Calculated properties

formula, symmetry, case, functional, remark, result
borophosphosilicate glass with a 3:2:14 molar ratio of boron to phosphorus to silicon (model composition Si28B6P4O75), -, "reaction B-O + CH3OH → B-OCH3 + H-O of one molecule with one B-O bond, a single B–O bond of 1.37 Å picked for a low-lying TS, where the attacked B has 3 O neighbours and the leaving O has 1 B and 1 Si, inclined at 125° to the bond, at the TS", r2SCAN+rVV10, the glass is a bond-switching model, net atomic charge on the attacked B (Bader) 2.42 e; Bader charge on the leaving O atom -1.52 e; Bader charge on the O atom of the molecule -1.32 e; q_Bader(transferred H) 0.63 e
hydroxylated wz-ZnO(0001) (5.6 μ-OH nm⁻²), -, "surface O atom (bonded to H and 2 Zn; accepting an H bond from O; 0.1 Å above the adsorbate-free surface's top heavy atom) beside the adsorbed product of the step O-H* + Ta(NMe2)5 → O-Ta(NMe2)4* + HNMe2, adsorption density 0.92 nm⁻²", PBEsol ΔSCF on r2SCAN+rVV10 geometries, "its lab check passed, but had no case like this; the slab has an unscreened polarization field; the slab's own field lowers the top's lines by roughly 0.2 eV against the substrate's; the product may have lower forms", "O 1s core-level binding energy (CLBE, from the surface's pre-adsorption vacuum level, aligned to one measured peak) 534.50 eV; O 1s core-level shift with respect to the substrate line 0.98 eV"
Rh(C2H4)2(acac) surface species on the (100) facet of Rh, -, acac: acetylacetonate, rev-vdW-DF2, -, "ΔE_ZPE upon adsorption -0.11 eV; net Bader charge of the adsorbate -0.43 e; work-function difference between the surface with and without the adsorbate, one adsorbate per 1.82 nm² -0.91 eV; largest harmonic frequency of the adsorbed species 3118 cm^-1"
"ZrO2:Ce (Pca2₁, Ce on 12.5% of cation sites)", -, "(111) film, -2% biaxial strain, Zr28Ce4O64 SQS cell, homogeneous polarization switching via the tetragonal phase", r2SCAN+rVV10, -, transition-state volume per cation 34.34 Å3; theoretical E_gap (at the transition state) 2.52 eV
NTa, #187, "Be dissolved, chemical potentials bounded by the elemental phases or spontaneous vacancy formation, competing compounds not considered", PBEsol on r2SCAN geometries, the same calculation in r2SCAN missed its lab check; this route is in doubt, "Ta-rich equilibrium activation enthalpy of diffusion via V_Ta, with its most stable site as the zero of energy 5.76 eV; Q (V_Ta mechanism, equilibrium, N-rich, from the most stable site) 2.67 eV"
W, #229, "Ru randomly substituted for W, N_defects/N_sites = 6.0/100, static ions, directional average", r2SCAN + Kubo-Greenwood on PBEsol geometries, -, ρ0 22.0 μΩ-cm; residual electrical resistivity normalized by defect concentration 3.7 μΩ cm per % of sites
cubic O3Y2, -, "bismuth-for-yttrium substitution, charge +1, spin 1/2, on the Y site with 6 O at a mean 2.28 Å, about S6 symmetry, nucleus: Y with 6 O at 2.28 to 2.30 Å, 5.31 Å from the atom with the most spin, mean of 6 alike", PBEsol on HSE06 geometries, this charge is never the stable one; the isotropic part lacks core polarization, isotropic hyperfine constant a of yttrium-89 -1.30 MHz; Y-89 axial HFCC b (A∥ = a_iso + 2b) -0.08 MHz
α-cristobalite SiO2(101) surface with 4.9 single silanol groups per nm², -, "band of the Si-O stretch of OH bonded to Si (mixed with the bend of OH bonded to Si; motion of the slab's own bonds; 5 modes per cell) at the reacting site before the step O-H* + SiH2I2 → O-SiH2I* + HI, in-plane cell area of 1.6 nm²", r2SCAN+rVV10, -, average length of the stretching bonds 1.630 Å; longitudinal Cartesian force constant between the bonded atoms 26.4 eV/Å²; contribution of the assigned motion to the band 51 %
"(100) surface of MgO, initially bare, where 2.8 O per nm² are each replaced by 2 Cl", -, "recoil ejection of Mg from the surface, Mg given 11.14 eV along the outward surface normal, 1 Mg-O and 3 Mg-Cl bonds to the rest of the surface, Δz = 0.40 Å below the highest atom, 1.41 nm² cell, 0 K, single run", r2SCAN molecular dynamics, -, Mg restoring force (t = 5.77 fs) 1.14 eV/Å; Mg restoring force (t = 11.7 fs) 2.10 eV/Å; Mg restoring force (t = 16.88 fs) 3.35 eV/Å; Mg restoring force (t = 23.71 fs) 4.21 eV/Å; Mg restoring force (t = 31.72 fs) 3.88 eV/Å; Mg restoring force (t = 39.74 fs) 2.10 eV/Å
Au at the Cu Σ3 (112)[1-10] symmetric tilt GB (fcc), -, solute concentration at the boundary of 1 atom/0.63 nm², r2SCAN, not checked against measurements, "FS segregation energy with the solute in its most stable site on either fracture surface, substitutional site in bulk Cu as zero (negative = bound) -0.67 eV"
S diffusion along the Σ5 (001) twist grain boundary in fcc Ir, -, -, RPBE, the same calculation in r2SCAN missed its lab check, total activation energy for diffusion along [310] 2.04 eV; total activation energy for diffusion along [-130] 2.04 eV
hexagonal La2O3, -, "complex of an aluminum-for-lanthanum substitution and a hafnium-for-lanthanum substitution, C1 geometry, q = -1", r2SCAN, -, average Al–O bond length over 4 bonds to the defect Al 1.792 Å; total spin magnetic moment 0 μ_B
In2O3 in the amorphous state, -, "O atom (bonded to 4 In at 2.10 to 2.19 Å), no defects, quench #7", HSE06 on r2SCAN geometries, such values missed their lab check; a learned potential made the glass, ¹⁷O quadrupole coupling C_Q (eQV_zz/h) -1.69 MHz
HfSiO4, I41/amd, "Al on Si's site next to Si on Hf's site, charge -1, atom: O with 1 Al at 1.74 Å and 2 Hf at 2.03 to 2.20 Å, 1.7 Å from the defect", PBEsol ΔSCF on r2SCAN geometries, such values missed their lab check, O 1s core-level binding energy shift from the defect-free crystal -1.19 eV
Nb2N, P-31m, "Rh on N's site, the lowest of the inequivalent sites, rich limits set by the pure elements or spontaneous vacancies, ignoring other compounds", r2SCAN, not checked against measurements, "solution energy of Rh under Nb-rich conditions, relative to bulk Rh 3.35 eV; solution energy of Rh under N-rich conditions, relative to bulk Rh 6.50 eV"
bimolecular gas-phase insertion step GeH2 + HfF4 → Hf(GeH2F)F3, -, -, ωB97X-D3(BJ), the bond is only partly broken in the product, "d(Hf–F) of the broken bond in the product 2.14 Å; residual Hf···F Mayer bond order in the product after cleavage of that bond 0.45; r_Hf–Ge (new bond, product geometry) 2.71 Å; Mayer bond order of the new Hf-Ge bond in the product 0.63; r_Ge–F (new bond, product geometry) 1.99 Å; Mayer bond order of the new Ge-F bond in the product 0.45"